Q: What does PBE+U give for monoclinic CsTiV2O7 in P2/c?
A: The largest local spin magnetic moment μ_spin is 0.600 Bohr magnetons.

Task: estimate the DFT (PBE) result for SrZrFe4 in F-43m (spins ferromagnetic).
Answer: largest local spin magnetic moment μ_spin 2.100 Bohr magnetons

Task: estimate the DFT (PBEsol) result for CoZnO2 in P3m1 (P3m1 order with 50% unlike pairs).
Answer: largest local spin magnetic moment μ_spin 2.442 Bohr magnetons

Q: What does PBE+U give for orthorhombic Rb2Co6O7 in Pnnm?
A: The largest local spin magnetic moment μ_spin is 2.640 Bohr magnetons.

Task: estimate the PBE+U result for SbCrNbO6 in P321.
Answer: largest local spin magnetic moment μ_spin 3.710 Bohr magnetons

Task: estimate the PBE+U result for orthorhombic LuMn3Fe4O12 in Immm.
Answer: largest local spin magnetic moment μ_spin 4.270 Bohr magnetons

Q: What does PBE+U give for Cr3AsO7 in R3m?
A: The largest local spin magnetic moment μ_spin is 2.980 Bohr magnetons.

Q: What does r2SCAN meta-GGA give for orthorhombic MnS2 in Pnnm (+1.5% strain along the [100] axis, no transverse cell relaxation)?
A: The largest local spin magnetic moment μ_spin is 1.519 Bohr magnetons.
In experiments on unstrained MnS2 (Pa-3), the ordered moment is 5 μB (for Mn, 4.2 K).